| Formula | Symmetry | Functional | Result |
|---|---|---|---|
| BaMgIrZn2 | #123 | DFT-r2SCAN | quadrupole coupling size (Mg) 22.3 MHz; highest NQR line (Mg) 6.69 MHz; field gradient Vzz (Zn) -14.0 ×10²¹ V/m²; field gradient's asymmetry (Zn) 0.10; quadrupole coupling size (Zn) 41.4 MHz; highest NQR line (Zn) 12.4 MHz |
| Ba2InTeO6 | #225 | DFT-r2SCAN | wavelength (dip in reflectance) 490 nm; reflectance (dip in reflectance) 5 % |
| CsTl2Zn2Cl7 | #155 | r2SCAN+rVV10 | mean electron effective mass 0.90 m_e |
| CsCu2AtCl2 | #11 | r2SCAN shifted to the HSE06 gap+SOC | onset of direct absorption at 1 per μm 2.93 eV; calculated onset above band gap 0.14 eV; onset of direct absorption at 10 per μm 3.71 eV; direct absorption at 589 nm 0.00 per μm; efficiency of an ideal solar cell 0.5 μm thick by direct absorption 5.3 % |